According to r2SCAN+rVV10, TaCl5 adsorbed on a full inhibitor layer of (dimethylamino)trimethylsilane (bound by SiMe3(NMe2) + H* → SiC3H9* + C2H7N; 2.8 per nm²), less one molecule per cell, on amorphous SiO2 with 4.1 OH per nm² (1.45 nm² cell) (remark: one patch of a glass that a learned potential made; the slab has a lower form) has a shortest Cl–H distance between the molecule and the surface (Cl in the molecule, H in the surface) of 2.54 Å, a shortest Ta–O distance between the molecule and the surface (Ta in the molecule, O in the surface) of 2.23 Å, a vertical distance of the precursor's Ta above the undisturbed layer's highest heavy atom of -0.4 Å and a Bader charge of the adsorbate of -0.07 e.